{"formula": "La3NiGa3Sn2", "sg": "P-62m", "xc": "r²SCAN", "interband contribution to ε2 at 3 eV": 16, "interband contribution to ε2 at 5 eV": 6.9}
{"formula": "Rb4Zn2SnGe", "sg": "Amm2", "xc": "r²SCAN", "electron effective mass along the b axis [m_0]": 0.50, "a-axis electron effective mass [m_0]": 0.54, "me* along c [m_0]": 0.90}